{"compound": "monoclinic PbSnSi₄Ge₆", "space_group": "C2, no. 5", "method": "PET-OMat-S (machine-learned potential)", "bulk modulus B [GPa]": 58}
{"compound": "tetragonal CuO (copper(II) oxide)", "space_group": "P4₂/mmc, no. 131", "method": "HSE06", "bulk modulus B [GPa]": 158}
{"compound": "tetragonal ordered Sr₄As₀.₅P₂.₅", "space_group": "I4̄, no. 82", "method": "PET-MAD-S 1.6 (machine-learned potential)", "bulk modulus B [GPa]": 44}
{"compound": "tetragonal BiYBa", "space_group": "I4/mmm, no. 139", "method": "PET-OMAD-S (machine-learned potential)", "bulk modulus B [GPa]": 31}